First-principles data

* SrI2·6H2O in P321: r2SCAN+rVV10 formation enthalpy -1.23 eV atom⁻¹ [observed: formation enthalpy = -571.2 kcal/mol for SrI2(H2O)6 (single crystal, 298 K)]
* Li4Co3Sn3Sb2O16 in Cm: r2SCAN+U formation enthalpy -1.82 eV atom⁻¹
* Pd7Zr3 in C2/m: DFT (r2SCAN) formation enthalpy -0.76 eV atom⁻¹
* Tl4OBr2 in P21/m: r2SCAN+rVV10 formation enthalpy -0.82 eV atom⁻¹
* Cu3PdPt12 in P4/mmm: DFT (r2SCAN) formation enthalpy -0.12 eV atom⁻¹
* CuMn(PO4)2 in P1: r2SCAN+U formation enthalpy -1.98 eV atom⁻¹
* N3Ni3Sc2Ti4 in C2/c: DFT (r2SCAN) formation enthalpy -1.19 eV atom⁻¹
* La2Pt3In5 in Cmc21: DFT (r2SCAN) formation enthalpy -0.89 eV atom⁻¹
* BaSr2Ca2 in P4/mbm: DFT (r2SCAN) formation enthalpy 0.05 eV atom⁻¹
* BaF6Se in R-3m: DFT (r2SCAN) formation enthalpy -2.58 eV atom⁻¹
* Hf3Pd4Bi4 in I-42m: DFT (r2SCAN) formation enthalpy -0.51 eV atom⁻¹
* Sc3Zr3MnSb2 in P-62m: DFT (r2SCAN) formation enthalpy -0.55 eV atom⁻¹
* C5H22B11NSn in P-1: r2SCAN+rVV10 formation enthalpy -0.14 eV atom⁻¹
* AlBaF6Na in Pna2_1: DFT (r2SCAN) formation enthalpy -3.84 eV atom⁻¹
* Cu2Mg9Y in I4_1/amd: DFT (r2SCAN) formation enthalpy -0.03 eV atom⁻¹
* Mg2MnPd5 in Pbam: DFT (r2SCAN) formation enthalpy -0.57 eV atom⁻¹
* Ca2CoIr3 in R-3m: DFT (r2SCAN) formation enthalpy -0.40 eV atom⁻¹
* Ni5CuAl2 in I4/mmm: DFT (r2SCAN) formation enthalpy -0.40 eV atom⁻¹
* Ba2SrZn in P4/mmm: DFT (r2SCAN) formation enthalpy -0.10 eV atom⁻¹
* PaOAt2 in R3m: r2SCAN+rVV10 formation enthalpy -2.02 eV atom⁻¹
* Cl4CrK2 in I4/mmm: r2SCAN+U+rVV10 formation enthalpy -1.86 eV atom⁻¹ [observed: Cl4CrK2 (phase not stated): formation enthalpy = -303.6 kcal/mol]
* Ca3GaSi3 in Imm2: DFT (r2SCAN) formation enthalpy -0.56 eV atom⁻¹
* Y2Ni2Ag in Cmmm: DFT (r2SCAN) formation enthalpy -0.36 eV atom⁻¹
* Ca3Mg2Au2P4 in P-3m1: DFT (r2SCAN) formation enthalpy -1.07 eV atom⁻¹